Computed values

Task: estimate the LAK on r2SCAN geometries result for an O atom (bonded to 1 In and 3 Zn at 1.90 to 2.20 Å) in amorphous 2:1:3 indium-gallium-zinc oxide (defect-free, quenched sample 3) (remark: such values missed their lab check; a learned potential made the glass).
Answer: ¹⁷O quadrupolar coupling constant C_Q -1.84 MHz

Q: What does transition-state theory on PBE0-D3(BJ) on r2SCAN+rVV10 geometries give for one N2 molecule in HfAl2O5 (amorphous) (remark: not checked against measurements; a learned potential made the glass; for the intact gas, which may also react with the glass; uncertain by an order of magnitude or more; a real film may be far more permeable; in some cells the gas is partly an ion, which semilocal DFT favours, or one of the path's saddles is unconfirmed, so the barrier may be too low, or a lower path may be missing, or the gas reacts beyond the saddle)?
A: The decadic logarithm of the gas permeability coefficient in mol/(m s Pa), low-concentration limit, 25 °C, median of 5 model cells is -99.3, the decadic logarithm of the gas permeability coefficient in mol/(m s Pa), low-concentration limit, 200 °C, median of 5 model cells is -68.6 and the decadic logarithm of the gas permeability coefficient in mol/(m s Pa), low-concentration limit, 400 °C, median of 5 model cells is -52.9.

Task: estimate the transition-state theory on HSE06-D3(BJ)//r2SCAN+rVV10 result for the reaction Si3H8(g) → Si2H5* + SiH3* (dissociative adsorption; Si2H5 goes to the Si adatom and SiH3 to the Si rest atom) at an adatom and the nearest rest atom (bare Si and bare Si) on adsorbate-free Si(111)-2×2 with adatoms (1.54 nm² cell) (remark: r2SCAN+rVV10 missed its lab check on barriers).
Answer: log_10 k(800 °C) for barrier crossing by the adsorbed reactant (k in s⁻¹) 9.6 and log_10 k(1000 °C) for barrier crossing by the adsorbed reactant (k in s⁻¹) 9.9

Q: What does r2SCAN+rVV10 on rescaled PBEsol geometries give for a kink in the A step (close-packed, with a square microfacet) on the (111) surface of Al [Fm-3m] (unreconstructed, from the vicinal (9 7 13) surface with kinks 7.1 Å apart and terraces 9.5 Å wide) (remark: this method missed its lab check; not converged with the slab's thickness or the k-mesh)?
A: The kink energy is 86 meV, the average distance between independent, thermally generated kinks as estimated at 25 °C is 4.3 nm, the average distance between independent, thermally generated kinks as estimated at 200 °C is 1.5 nm and the average distance between independent, thermally generated kinks as estimated at 400 °C is 0.91 nm.

Task: estimate the r2SCAN on HSE06 geometries result for Ge on Al's site next to Zn on Al's site in α-Al2O3 [R-3c] (charge +1, spin 1/2, about C1 symmetry, nucleus: Ge with 6 O at 1.81 to 1.96 Å, part of the defect, 3.22 Å from the atom with the most spin) (remark: the isotropic part lacks core polarization).
Answer: a_iso(⁷³Ge) 1.04 MHz and ⁷³Ge dipolar hyperfine constant T (A∥ = a_iso + 2T) -0.04 MHz

Task: estimate the HSE06 hybrid DFT result for Pca2_1 Hf0.5Zr0.5O2:(Al,Ti) with 6.25% Al and 3.12% Ti on the cation sublattice and 1.56% charge-compensating V_O on the O sublattice (stress-free, one quasi-random Zr15Hf14Al2TiO63 cell, single domain, axis 1 the long one and 3 along the polarization as counted from fluorite) (remark: not checked against measurements).
Answer: elastic stiffness C11 273 GPa, elastic stiffness C22 394 GPa, elastic stiffness C33 397 GPa, elastic stiffness C23 132 GPa, elastic stiffness C13 78 GPa and elastic stiffness C12 113 GPa

Task: estimate the rev-vdW-DF2 result for an ordered monolayer of the phosphonic acid C6H7O3P (R-PO(OH)2 → RPO3H* + H*, R = phenyl, H* on a surface anion) on bare tetragonal SrTiO3(001), TiO2-ended (4.95 molecules per nm², 3 per cell) (remark: not checked against measurements; not every molecule is bonded to the surface; protons moved, so the layer isn't quite the equation's product).
Answer: per-molecule reaction energy ΔE_r (from the uncoated surface and gaseous reactant, ΔE_r < 0 favorable) -2.65 eV and reaction energy per unit area relative to the uncoated surface and gas-phase molecules (negative = favorable) -13.1 eV/nm²

Task: estimate the PBEsol on r2SCAN+rVV10 geometries result for a free-standing (101) film of 8 cation layers cut from polar orthorhombic (Pca21) ZrO2 (polar axis c, with 4 H2O taken up on each face and 1 × (H⁺ taken off on the positive face and H⁺ added on the negative face) per 37 Å² cell) (remark: not checked against measurements; some molecules are loosely bound and turn easily; sensitive to the arrangement of H).
Answer: vacuum-level shift on going from the negatively to the positively polarised face 1.09 eV

Task: estimate the harmonic transition-state theory on optB88-vdW//rev-vdW-DF2 result for the reaction Ni(acac)2* → Ni(CH3C(O)CC(CH3)O)(acac)* + H* on Al/Ni-terminated NiAl(110) precovered with 1.2 acac per nm² (1.64 nm² cell, acac: acetylacetonate) (remark: the same calculation in rev-vdW-DF2 missed its lab check on clean surfaces' barriers; the barrier may be far too high, as the path may not begin at the reactant's lowest pose; may be too fast, as any rise to the separated fragments isn't counted).
Answer: decadic logarithm of the forward rate coefficient in s⁻¹ at 200 °C -8.3, decadic logarithm of the forward rate coefficient in s⁻¹ at 300 °C -4.7 and decadic logarithm of the forward rate coefficient in s⁻¹ at 400 °C -2.1

Q: What does ωB97M-V//ωB97X-D3(BJ) give for the gas-phase addition of Si2H6 to MoOCl3 to form Mo(SiH3O)(SiH3)Cl3 (remark: not checked against measurements)?
A: The Δ_rH(298 K) is -64.5 kJ/mol, the Gibbs free energy of the products relative to the reactants at 100 °C and 1 bar is -5.3 kJ/mol, the Gibbs free energy of the products relative to the reactants at 200 °C and 1 bar is 11.7 kJ/mol, the Gibbs free energy of the products relative to the reactants at 300 °C and 1 bar is 28.6 kJ/mol and the Gibbs free energy of the products relative to the reactants at 400 °C and 1 bar is 45.5 kJ/mol.

Task: estimate the transition-state theory on r2SCAN+rVV10 with RPBE's prefactor result for Ga/Co(0001) (single adatom) (remark: this method missed its lab check on barriers; only a scale, as the barrier is under 3 kT).
Answer: single-path hopping rate in the most favourable direction at 400 °C 8.7e+10 s⁻¹

Task: estimate the PBEsol ΔSCF on r2SCAN+rVV10 geometries result for a C atom (in C7H5CoO2; bonded to O and Co, and to N of the surface) of reacted CoCp(CO)2 (turned into C7H7CoNO2 (with NH2 from the slab, on Hf)) on aminated monoclinic HfO2(001) (bridging NH2: 3.8 nm⁻², bridging OH: 3.8 nm⁻²) (coverage 0.95 per nm²) (remark: not checked against measurements; the surface is metastable, as it has a lower form; other products may be lower; less sure, as electrons probably drifted into a level that the hole pulls down).
Answer: core-level C 1s binding-energy shift (relative to C bonded to O and Co in gaseous CoCp(CO)2) -1.32 eV

Q: What does HSE06 on r2SCAN geometries give for an In atom (bonded to 5 O and 1 H; to 6 O without the defect; 1.85 Å from the defect) at an O vacancy with one H 2.3 Å away (charge -1; as H on metal; the missing O was bonded to 1 In, 2 Ga and 1 Zn; the metals nearest to the vacant site are Ga at 1.6 Å, In at 1.7 Å, Ga at 2.5 Å, Zn at 2.6 Å and In at 3.7 Å) in amorphous 1:2:1 indium-gallium-zinc oxide (remark: such values missed their lab check, which had only other elements; a learned potential made the glass; metals trap two of the electrons, and in HSE06 such forms are almost never as stable as charge +1)?
A: The C_Q(¹¹⁵In) is 300 MHz.

Q: What does LAK on r2SCAN geometries give for an O atom (bonded to 3 In; to 4 In without the defect; 2.07 Å from the defect) at interstitial H (charge -1; as a hydroxyl; nearest metals In at 2.5 Å, In at 2.5 Å, In at 2.6 Å, In at 2.9 Å and In at 2.9 Å) in non-crystalline In-Zn oxide of metal composition In:Zn = 5:1 (remark: such values missed their lab check; a learned potential made the glass; the structure isn't a minimum in HSE06; it may ionize in a larger cell; metals trap two of the electrons, and in HSE06 such forms are almost never as stable as charge +1; includes a lasting rearrangement of the glass)?
A: The ¹⁷O quadrupolar coupling constant C_Q is 5.25 MHz.

Q: What does HISS + one-dimensional multiphonon theory with HSE06 coupling give for a vacancy–H defect pair (V_{Si}–H_{i}) in beta-Si3N4 (net spin 1 μB at charge -2 and 0 μB at charge -3) (remark: one charge is never the lowest (negative U); from an extrapolated curve; other routes probably dominate; such values missed their lab check badly, and real capture can be far faster)?
A: The σ_p(T = 300 K) for direct multiphonon capture of a hole at a defect of charge -3 is 3.5e-21 cm².

Task: estimate the RPBE ΔSCF on r2SCAN+rVV10 geometries result for a Sc atom (bonded to H and 11 C, and to Cu of the surface) of intact adsorbed ScCp3 on bare Cu(111) (coverage 1.14 per nm²) (remark: not checked against measurements; partly dissociated, with a bond stretched by over 18%; less sure for a transition metal in a compound).
Answer: core-level Sc 2p3/2 binding-energy shift (relative to Sc bonded to 15 C in gaseous ScCp3, after adding the adsorbate-free surface's work function) -1.52 eV

Task: estimate the optB88-vdW//rev-vdW-DF2 result for the splitting of an adsorbed C2H6 molecule into 2 CH3 adspecies on Pt(111) (remark: the same calculation in rev-vdW-DF2 missed its lab check).
Answer: activation energy from the adsorbed reactant 2.36 eV and transition-state energy relative to the gas-phase reactant 2.01 eV

Q: What does PBEsol + non-self-consistent spin-orbit coupling on rescaled r2SCAN geometries give for Pd2Al3 [P-3m1, No. 164] (remark: not checked against measurements)?
A: The area-normalized bulk ballistic conductance G_bal/A along [0001] at 300 K is 0.449 ×10¹⁵ S/m².

Q: What does r2SCAN meta-GGA give for an O atom (bonded to 3 Ga; 3.73 Å from the defect) at an O vacancy holding one H (charge -1; as H on metal; the missing O was bonded to 3 Ga; nearest metals Ga at 1.7 Å, Ga at 1.9 Å, Ga at 2.1 Å, Ga at 3.1 Å and Ga at 3.3 Å) in a-Ga2O3 (remark: not checked against measurements; a learned potential made the glass; metals trap two of the electrons; includes a lasting rearrangement of the glass; without the cell's charged background, about 0.2 eV higher per unit of positive charge; with the core hole its sign may differ)?
A: The initial-state O 1s binding energy relative to the average for oxygen in the defect-free film is -0.09 eV and the initial-state contribution to the O 1s binding energy shift, referenced to the same atom with no defect present is 0.22 eV.

Task: estimate the PBEsol + Kubo-Greenwood result for randomly placed Nb atoms on Ir sites in Ir [Fm-3m] (12.0 per 100 lattice sites, atoms at rest, averaged over directions) (remark: spin-orbit coupling, which is left out, would probably raise it).
Answer: residual resistivity ρ_0 33.7 micro-ohm cm and specific residual resistivity of the defects ρ_0/c 2.8 μΩ cm per % of sites

Task: estimate the r2SCAN+rVV10 on rescaled rev-vdW-DF2 geometries result for Cl out-diffusion at the Ti(0001) surface (1.9 Cl atoms/nm², from its most stable site up to 2.15 Å deep to that on the surface) (remark: not checked against measurements; magnetic, but relaxed without spin).
Answer: overall energy barrier without zero-point correction 0.18 eV

Q: What does B3LYP-D4/C-PCM give for INT2 on the aqueous-phase pathway for Si–N bond breaking by H3PO4 in the SiF3-NHSi(NH2)3 cluster model of silicon nitride (3 further explicit waters, etchant at 1 mol/L, associative path; at this point: adduct)?
A: The Si–N distance to the leaving group is 1.973 angstrom, the Si–O distance to the incoming group is 1.644 angstrom and the angle between the newly bound group and the leaving group at the reaction center is 87 °.

Q: What does r2SCAN+rVV10 give for Ti_4 on single-layer MoSe2 (remark: this method missed its lab check; reactions weren't searched for, so a lower one may exist)?
A: The relative energy of the surface-bond-cleaving geometry versus the lowest-lying intact geometry is -5.22 eV.

Q: What does PBEsol on rescaled r2SCAN geometries give for one fluorine atom introduced into the amorphous W4N structure (mean over cells, without zero-point energy) (remark: not checked against measurements; a most stable site has a host atom moved to another place, and a lower one may have been missed; an unconverged hop may be higher; the glass itself settled at a site, which makes this unsure; a cell of the glass isn't fully settled; the settled glass's own saddles weren't calculated, which makes the barrier unsure; for H in metallic glasses such barriers are mostly above the measured ones; a learned potential made the glass)?
A: The diffusion barrier is 2.48 eV.